DFT results

Co3Rh (No. 25) by r²SCAN -> free-carrier plasma energy without interband screening 5.45 eV, lowest of the three principal unscreened plasma energies 5.23 eV, plasmonic figure of merit −ε′/ε″ at 633 nm 0.27, solar absorptance at zero transmittance 32 %, daylight transmittance of a 10 nm film 13 %, width of the photon-energy range with hyperbolic dispersion 0.00 eV
VSn2 (No. 70) by r²SCAN -> free-carrier plasma energy without interband screening 2.04 eV, solar absorptance at zero transmittance 44 %, daylight transmittance of a 10 nm film 16 %, interband ε_2 averaged over 800–2500 nm 36
BaAu (Pm-3m) by r²SCAN -> free-carrier plasma energy without interband screening 5.41 eV, lowest bulk plasmon energy 2.77 eV, photon-energy span of the clear window above the plasmon 0.00 eV, plasmonic figure of merit −ε′/ε″ at 633 nm 0.29, solar absorptance at zero transmittance 47 %, daylight transmittance of a 10 nm film 54 %
TiNbP (Pnma) by r²SCAN -> free-carrier plasma energy without interband screening 2.79 eV, lowest of the three principal unscreened plasma energies 2.61 eV, lowest bulk plasmon energy 20.54 eV, solar absorptance at zero transmittance 41 %, daylight transmittance of a 10 nm film 20 %, width of the photon-energy range with hyperbolic dispersion 0.00 eV
Ru2CuZn (No. 99) by r²SCAN -> free-carrier plasma energy without interband screening 4.83 eV, lowest of the three principal unscreened plasma energies 3.05 eV, lowest bulk plasmon energy 12.83 eV, solar absorptance at zero transmittance 35 %, daylight transmittance of a 10 nm film 10 %, width of the photon-energy range with hyperbolic dispersion 0.00 eV
NiAsO2 (R-3m) by r2SCAN+U -> free-carrier plasma energy without interband screening 5.12 eV, lowest of the three principal unscreened plasma energies 3.68 eV, lowest bulk plasmon energy 19.27 eV, plasmonic figure of merit −ε′/ε″ at 633 nm 0.60, solar absorptance at zero transmittance 44 %, daylight transmittance of a 10 nm film 55 %
HfTa2Si2 (No. 127) by r²SCAN -> free-carrier plasma energy without interband screening 2.93 eV, lowest of the three principal unscreened plasma energies 2.71 eV, lowest bulk plasmon energy 20.42 eV, solar absorptance at zero transmittance 44 %, daylight transmittance of a 10 nm film 20 %, width of the photon-energy range with hyperbolic dispersion 0.00 eV
NiCu3Zn4 (No. 123) by r²SCAN -> free-carrier plasma energy without interband screening 8.14 eV, lowest of the three principal unscreened plasma energies 7.81 eV, lowest bulk plasmon energy 11.51 eV, plasmonic figure of merit −ε′/ε″ at 633 nm 1.8, solar absorptance at zero transmittance 23 %, daylight transmittance of a 10 nm film 44 %